First-principles data

We ran HSE on Mn on B's site in BN in F-43m (charge +2, spin 1, about Td symmetry, nucleus: B with 4 N at 1.56 to 1.58 Å, 4.44 Å from the atom with the most spin, mean of 12 alike) (remark: in a test radical the isotropic part was over 25% off the all-electron value) and found that its boron-11 hyperfine tensor eigenvalue closest to zero is -0.19 MHz, its ¹¹B principal hyperfine component A_2 (intermediate in magnitude) is -0.27 MHz, its ¹¹B hyperfine tensor eigenvalue of largest magnitude is 0.66 MHz and its core spin-polarisation contribution to the ¹¹B Fermi contact term is -0.01 MHz. We ran r²SCAN on a Ti-on-Y substitution (Ti_Y) in cubic yttrium oxide (charge-state-specific ground-state geometry) (remark: not checked against measurements) and found that its V_rel (q = -1, E_F = VBM) is -4.2 Å3 and its relaxation volume for q = -1, E_F at the CBM is -8.5 Å3. We ran r2SCAN+rVV10 on the band of the O-H stretch of weakly hydrogen-bonded OH bonded to Si (2 modes per cell) at the reacting site before the step O-H* + O-MoOCl3* → (O)2MoOCl2* + HCl (earlier: MoOCl4 binds at O-H and loses Cl as HCl) on amorphous SiO2 surface with 4.1 OH groups per nm² (A_cell = 1.5 nm²) (remark: not checked against measurements; one small patch, and a learned potential made the glass) and found that its IR band intensity per simulation cell (electric field along the surface normal) is 99 km/mol. We ran r²SCAN on an ordered alloy formed by replacing 1 out of every 8 Ti atoms with Ir in titanium nitride in Fm-3m (neutral Ti7IrN8 cell of symmetry Fm-3m, in tension along [100], other stresses relaxed) and found that its length of the most stretched Ir–N bond at 10% tensile strain is 2.659 Å, its length of the most stretched Ir–N bond at 12.5% tensile strain is 2.733 Å, its length of the most stretched Ir–N bond at 15% tensile strain is 2.805 Å, its length of the most stretched Ir–N bond at 17.5% tensile strain is 2.873 Å, its length of the most stretched Ir–N bond at 20% tensile strain is 2.939 Å and its length of the most stretched Ir–N bond at 22.5% tensile strain is 3.003 Å.